DFT results

formula  symmetry  method  result
EuCuOSe  P4/nmm  r2SCAN  states at the Fermi level 0.89 per eV per atom
Sr5Mg24  I-43m  r2SCAN  energy of formation 0.00 eV per atom
KYP2O7  P2_1/c  r2SCAN  electron mass (at 15° from [10−1]) 0.54 m_e; electron mass (along b) 0.56 m_e; electron mass (at 7° from [101]) 0.61 m_e
V3W2Mo  Cmmm  r2SCAN  plasma frequency 6.18 eV; rms Fermi velocity 4.79 ×10⁵ m/s; resistivity times mean free path 6.96 ×10⁻¹⁶ Ω m²; lowest plasma frequency 5.66 eV; highest plasma frequency 6.55 eV; resistivity times mean free path along best axis 6.20 ×10⁻¹⁶ Ω m²